DFT results

formula	symmetry	case	theory	result	expt.
FeSc3O6	R32	-	r²SCAN+U	calculated least direct gap 3.10 eV	-
UNF	P4/nmm	-	r2SCAN	density 10.20 g/cm³; energy above competing phases -63 meV/atom; cohesive energy 6.48 eV/atom	UNF (tetragonal): density = 10.01 g/cm³ (powder, X-ray density)
PdCl$_{2}$	Pnnm	-	PBE	formation energy -0.5 eV per atom	PdCl2 (phase not stated): formation enthalpy = -45.4 kcal/mol (298 K)
α-Cd$_{3}$TeO$_{6}$	-	-	HSE06	calculated least direct gap 2.38 eV	-
CsKO$_{2}$	P$\bar{6}$2m	-	HSE06	calculated least direct gap 3.96 eV	-
(AsCl$_{3}$)(BrCl)(Cl$_{2}$)	P$\bar{1}$	-	r²SCAN+rVV10	formation energy -0.5 eV per atom	-
AgPdF$_{3}$	Imma	transition: Néel	r²SCAN fit to orders, mean field	mean-field Néel temperature by the fit to orders 791 K	-
rhombohedral ZnIn$_{2}$S$_{4}$	R3m	-	r2SCAN	density 4.33 g/cm³; energy above competing phases 69 meV/atom; cohesive energy 3.34 eV/atom	density = 4.38 g/cm³ ((III)a layered polytype)